r2SCAN+rVV10 run on short-circuited RuO2(100)/Hf0.5Zr0.5O2(001)/RuO2(100) capacitor with a polar Pca2_1 film and O-terminated electrodes, 8 cation planes thick, ordered alloy, rutile RuO2 strained to fit the film, abrupt single-domain model, polarization counted from cubic fluorite, with 1/2 H added for each outermost cation at its top interface, polarized toward the top interface, at the interface that the polarization points toward (remark: not checked against measurements; an electrode reconstructed; the film reconstructed here) finished: signed distance from the film's outermost cation plane to its outermost oxygen atom (outward positive) = 1.22 Å